Task: estimate the ωB97M-V//ωB97X-D3(BJ) result for the gas-phase abstraction Ta((CH3)3CN)(N(CH3)2)3 + CH3 → Ta(CH3C(CH2)(CH3)N)(N(CH3)2)3 + CH4.
Answer: Eckart tunnelling factor κ at 100 °C for the highest TS 14, Eckart tunnelling factor κ at 200 °C for the highest TS 4.6, Eckart tunnelling factor κ at 300 °C for the highest TS 2.7 and Eckart tunnelling factor κ at 400 °C for the highest TS 2

Q: What does ωB97M-V//ωB97X-D3(BJ) give for gas-phase abstraction from Zn(C2H5)2 by atomic oxygen to form Zn(CH3CH)(C2H5) and OH?
A: The Eckart tunnelling factor κ at 100 °C for the highest TS is 1, the Eckart tunnelling factor κ at 200 °C for the highest TS is 1, the Eckart tunnelling factor κ at 300 °C for the highest TS is 1 and the Eckart tunnelling factor κ at 400 °C for the highest TS is 1.

Task: estimate the ωB97M-V//ωB97X-D3(BJ) result for the reaction of Mo(CH3O)Cl3 with CH3OH to form Mo(CH3O)2Cl2 and HCl in the gas phase.
Answer: Eckart tunnelling factor κ at 100 °C for the highest TS 1, Eckart tunnelling factor κ at 200 °C for the highest TS 1, Eckart tunnelling factor κ at 300 °C for the highest TS 1 and Eckart tunnelling factor κ at 400 °C for the highest TS 1

Q: What does ωB97M-V//ωB97X-D3(BJ) give for the silylation channel of the gas-phase TaI5 + Si2Cl6 reaction leading to Ta(SiCl3)I4 + SiCl3I?
A: The Eckart tunnelling factor κ at 100 °C for the highest TS is 1, the Eckart tunnelling factor κ at 200 °C for the highest TS is 1, the Eckart tunnelling factor κ at 300 °C for the highest TS is 1 and the Eckart tunnelling factor κ at 400 °C for the highest TS is 1.

Task: estimate the ωB97M-V//ωB97X-D3(BJ) result for the gas-phase protolysis SnClI + HI → SnI2 + HCl.
Answer: Eckart tunnelling factor κ at 100 °C for the highest TS 1, Eckart tunnelling factor κ at 200 °C for the highest TS 1, Eckart tunnelling factor κ at 300 °C for the highest TS 1 and Eckart tunnelling factor κ at 400 °C for the highest TS 1

Q: What does ωB97M-V//ωB97X-D3(BJ) give for the bimolecular oxidative-addition reaction between Pt(CH3)2(g) and SiHCl3(g) producing PtH(SiCl3)(CH3)2(g)?
A: The Eckart tunnelling factor κ at 100 °C for the highest TS is 1, the Eckart tunnelling factor κ at 200 °C for the highest TS is 1, the Eckart tunnelling factor κ at 300 °C for the highest TS is 1 and the Eckart tunnelling factor κ at 400 °C for the highest TS is 1.

Task: estimate the ωB97M-V//ωB97X-D3(BJ) result for the gas-phase ligand exchange WO(CH3)3Cl + Al(CH3)3 → WO(CH3)4 + Al(CH3)2Cl.
Answer: Eckart tunnelling factor κ at 100 °C for the highest TS 1, Eckart tunnelling factor κ at 200 °C for the highest TS 1, Eckart tunnelling factor κ at 300 °C for the highest TS 1 and Eckart tunnelling factor κ at 400 °C for the highest TS 1

Q: What does ωB97M-V//ωB97X-D3(BJ) give for the vapor-phase conversion of TiF4 and GeH4 into TiHF3 and GeH3F by exchange of ligands?
A: The Eckart tunnelling factor κ at 100 °C for the highest TS is 1, the Eckart tunnelling factor κ at 200 °C for the highest TS is 1, the Eckart tunnelling factor κ at 300 °C for the highest TS is 1 and the Eckart tunnelling factor κ at 400 °C for the highest TS is 1.